DFT results

- ZrFe10Si2 in C2/m, neutral N interstitial, 26-atom cell: r2SCAN density of states within about 0.4 eV of the Fermi energy 0.540 states/eV per atom, spin polarisation in the vicinity of the Fermi level -15.44 %, net spin magnetic moment per cell 46.72 μB, largest single-site spin moment (m_max) 2.829 μB
- Zr2Ta3Ir in P63/mmc, neutral Ta-on-Ir antisite, 36-atom cell: r2SCAN (remark: doubtful: the average over energy may be far from the value at the Fermi level itself, and can even change the other way) density of states within about 0.4 eV of the Fermi energy 0.708 states/eV per atom
- α-tungsten diphosphide, (010) slab, 9.4 Å film: SOGGA density of states within about 0.2 eV of the Fermi energy 0.458 states/eV per atom
- orthorhombic Ru5Si3 in No. 55, point defect Bi_Ru (next to 8 Ru and 6 Si), 1 in 20: SCAN density of states within about 0.4 eV of the Fermi energy 0.552 states/eV per atom